Compound; Space group; System; Method; Remark; Result
L12 scandium trialuminide; -; -; PBE; -; volume 17.3 Å³/atom
trigonal Co3Pd5Ni2; P3m1, #156; -; EAM (force field); without LO-TO splitting; top optical phonon 281 cm-1
trigonal MnH2O2; P-3m1, #164; in the MgH2O2 lattice; r2SCAN+rVV10; -; mean electron mass 0.40 m_e
orthorhombic TiCoSi; Pnma, #62; -; rVV10; -; volume 13.1 Å³/atom